Simulation summary

crystal, system, functional, remark, ⁷¹Ga C_Q [MHz]
amorphous In-Ga oxide (In:Ga = 1:5), "Ga atom (bonded to 5 O; 2.50 Å from the defect) at interstitial H (charge +1; as a hydroxyl; nearest metals Ga at 2.5 Å, Ga at 2.6 Å, In at 2.7 Å, Ga at 3.2 Å and Ga at 3.4 Å)", LAK on r2SCAN geometries, such values missed their lab check; a learned potential made the glass; includes a lasting rearrangement of the glass, 13.0
amorphous oxide of Ga and Zn in the atomic ratio 2:1, "Ga atom (bonded to 4 O; 2.86 Å from the defect) at interstitial H (charge -1; as a hydroxyl; nearest metals Ga at 2.3 Å, Zn at 2.5 Å, Ga at 2.7 Å, Zn at 2.8 Å and Ga at 2.9 Å)", LAK on r2SCAN geometries, such values missed their lab check; a learned potential made the glass; metals trap two of the electrons, 14.4